Calculated properties

ZnCs2F4 (space group I4/mmm, #139) was studied in r2SCAN, where its min. optical phonon freq. at Γ (imag. as negative) equals 63.66 cm^-1, its mean clamped-ion dielectric constant equals 2.425, its isotropically averaged refractive index n(λ → ∞) equals 1.557 and its optical anisotropy Δn (n_e − n_o) equals -0.009.

AuKO (space group I4/mmm, #139) was studied in PBEsol, where its min. optical phonon freq. at Γ (imag. as negative) equals 36.72 cm^-1, its mean clamped-ion dielectric constant equals 4.160 and its isotropically averaged refractive index n(λ → ∞) equals 2.040.

Within SevenNet-l3i5 (machine-learned potential), PtGdZnGe2 (space group I-4m2, #119) is found to have a min. optical phonon freq. at Γ (imag. as negative) of -53.04 cm^-1.

Pb2Sc3 (space group R-3m, #166) was studied in PBEsol, where its min. optical phonon freq. at Γ (imag. as negative) equals 26.23 cm^-1.

PbTaF6 (space group R-3) was studied in PBEsol, where its min. optical phonon freq. at Γ (imag. as negative) equals 51.15 cm^-1.

Within LDA, PbAl4 (space group I4/m, #87) is found to have a min. optical phonon freq. at Γ (imag. as negative) of 91.28 cm^-1.

MoNa2OF5 (space group I4mm, #107) was studied in HSE06, where its min. optical phonon freq. at Γ (imag. as negative) equals -96.57 cm^-1.

ordered Cd0.5Zn0.5SiSb0.5P1.5 (space group P1, #1) (under an applied pressure of 8 GPa) was studied in MACE-MPA-0 (machine-learned potential), where its min. optical phonon freq. at Γ (imag. as negative) equals 48.08 cm^-1.

Al2GaFe3 (space group P4/mmm, #123) (under biaxial strain of -2.4% in the (001) plane) was studied in r2SCAN (remark: doubtful: it relaxed to a cell whose proportions differ from the given one's by over 8%), where its min. optical phonon freq. at Γ (imag. as negative) equals -488.1 cm^-1.

ScSn (space group Cmcm) was studied in PBEsol, where its min. optical phonon freq. at Γ (imag. as negative) equals 70.74 cm^-1.

GaB3Sb2As2 (space group Cm, #8) (uniaxial [010] strain of +2%, laterally clamped) was studied in r2SCAN (remark: doubtful: differences from other cells or methods may come from unequal k-meshes, smearings or other settings), where its min. optical phonon freq. at Γ (imag. as negative) equals 48.10 cm^-1.

NiCoScB2 (space group I-4m2, #119) was studied in PBEsol, where its min. optical phonon freq. at Γ (imag. as negative) equals 235.6 cm^-1, its phonon contribution to the basal-plane electrical resistivity at 300 K equals 11.52 uOhm cm, its c-axis electron-phonon resistivity at 300 K equals 5.693 uOhm cm, its electron-phonon coupling constant λ equals 0.241 and its mean free path of electrons at 300 K equals 12.08 nm.

Within r2SCAN, Hg2Be4S3Se3 (space group P3m1) is found to have a min. optical phonon freq. at Γ (imag. as negative) of 24.08 cm^-1.

Within r2SCAN, SnCa2Te3 (space group Immm, #71) (+1% strain applied along the [010] axis) is found to have a min. optical phonon freq. at Γ (imag. as negative) of -33.37 cm^-1, a mean clamped-ion dielectric constant of 10.52 and an isotropically averaged refractive index n(λ → ∞) of 3.243.

Within PBEsol, Al2GaSb3 (space group Pmn21, #31) is found to have a min. optical phonon freq. at Γ (imag. as negative) of 43.66 cm^-1, an isotropic average of the lattice thermal conductivity tensor at 300 K of 30.76 W/m·K and an average lattice thermal conductivity of the isotopically pure crystal at 300 K of 31.29 W/m·K.

LaScNi2Sn2 (space group P-3m1) was studied in LDA, where its min. optical phonon freq. at Γ (imag. as negative) equals 87.74 cm^-1.

Within PBEsol, Ga4CaP4S (space group R3m, #160) is found to have a min. optical phonon freq. at Γ (imag. as negative) of -32.06 cm^-1.

Within PET-OMat-S (machine-learned potential), AuBa2P (space group Fm-3m, #225) is found to have a min. optical phonon freq. at Γ (imag. as negative) of 59.78 cm^-1, an isotropic average of the lattice thermal conductivity tensor at 300 K of 0.992 W/m·K and an average lattice thermal conductivity of the isotopically pure crystal at 300 K of 0.993 W/m·K.

InMn2Ge (space group I4mm, #107) was studied in r2SCAN, where its min. optical phonon freq. at Γ (imag. as negative) equals 78.96 cm^-1.

Ca2SF2 (space group P-3m1, #164) was studied in HSE06, where its min. optical phonon freq. at Γ (imag. as negative) equals 154.6 cm^-1.

Within r2SCAN, AgAl3As2Te2 (space group P-4m2) (-1.6% biaxial strain in the (100) plane) is found to have a min. optical phonon freq. at Γ (imag. as negative) of 30.48 cm^-1.

GaPSSe3 (space group P1) (+1% biaxial strain in the (001) plane) was studied in r2SCAN, where its min. optical phonon freq. at Γ (imag. as negative) equals 59.88 cm^-1, its mean clamped-ion dielectric constant equals 5.993 and its isotropically averaged refractive index n(λ → ∞) equals 2.448.

Within r2SCAN, HfBa2Se4 (space group I4/mmm, #139) (under biaxial strain of +1% in the (001) plane) is found to have a min. optical phonon freq. at Γ (imag. as negative) of 27.33 cm^-1.

In2AlGaN3As (space group Cm) was studied in r2SCAN, where its min. optical phonon freq. at Γ (imag. as negative) equals 58.33 cm^-1.

Within PBEsol, Ga2AgLiTe4 (space group I-4, #82) is found to have a min. optical phonon freq. at Γ (imag. as negative) of 35.86 cm^-1.

ordered GeS1.75Te0.25 (space group R3m, #160) was studied in HSE06, where its min. optical phonon freq. at Γ (imag. as negative) equals 54.87 cm^-1.

CoW2Ta3 (space group P4/mmm, #123) (constrained to the Ta3W2Mo lattice) was studied in r2SCAN, where its min. optical phonon freq. at Γ (imag. as negative) equals 64.17 cm^-1.

Within r2SCAN, ZrCo3Si2 (space group P6/mmm) is found to have a min. optical phonon freq. at Γ (imag. as negative) of -29.88 cm^-1.

V4MoAl (space group P4/mmm) (at 4 GPa) was studied in HISS, where its min. optical phonon freq. at Γ (imag. as negative) equals 63.10 cm^-1.

Within PET-OMAD-S+D3(BJ) (machine-learned potential), ordered MgS0.5Se0.5 (space group R-3m, #166) (under biaxial strain of +1% in the (0001) plane) is found to have a min. optical phonon freq. at Γ (imag. as negative) of 139.6 cm^-1, an isotropic average of the lattice thermal conductivity tensor at 300 K of 6.928 W/m·K, a phonon thermal conductivity perpendicular to the c-axis at 300 K of 6.601 W/m·K, a c-axis component of the lattice thermal conductivity tensor at 300 K of 7.582 W/m·K and an average lattice thermal conductivity of the isotopically pure crystal at 300 K of 7.158 W/m·K.

Within HSE06+D3(BJ), 2H-NbSe2 is found to have a min. optical phonon freq. at Γ (imag. as negative) of 23.34 cm^-1.

Within PBEsol, Nb5Ga (space group P2/m) (+1.5% uniaxial strain along [100]) (remark: doubtful: it relaxed to a cell whose proportions differ from the given one's by over 8%) is found to have a min. optical phonon freq. at Γ (imag. as negative) of 91.02 cm^-1.